DFT results

* CaMgAu2 [R-3m]: PBEsol density of states within about 0.2 eV of the Fermi energy 0.458 states/eV per atom, Fermi velocity averaged over the Fermi surface 7.553 10⁵ m/s
* La2SbSe [R-3m]: r2SCAN density of states within about 0.2 eV of the Fermi energy 0.430 states/eV per atom, Fermi velocity averaged over the Fermi surface 5.724 10⁵ m/s
* Sc3Se2S [Immm], (100) surface plane, 5.6 Å thick layer: LDA density of states within about 0.2 eV of the Fermi energy 0.642 states/eV per atom
* alpha-TiCl3, ultrathin sheet, layer count 1: LDA density of states within about 0.2 eV of the Fermi energy 0.823 states/eV per atom, spin polarization near the Fermi level 99.14 %, largest local magnetic moment (spin contribution) 0.738 μ_B